- cobalt monosilicide (CoSi) (P2_13, #198), random vacancies on the Si sublattice, 6.2 per 100 lattice sites, or 12% of the Si sites, begun with parallel moments: GGA-PBEsol (remark: not fully relaxed) mean size of an atom's magnetic moment 0.07 μB, largest size of an atom's magnetic moment 1.00 μB
- Ni3Al (Pm-3m), randomly placed Ni atoms on Al sites, 12.0 per 100 lattice sites, or 48% of the Al sites, begun with parallel moments: LDA on PBEsol geometries (remark: any ferromagnetism of this host is weak, and may not be real) mean size of an atom's magnetic moment 0.29 μB, largest size of an atom's magnetic moment 0.56 μB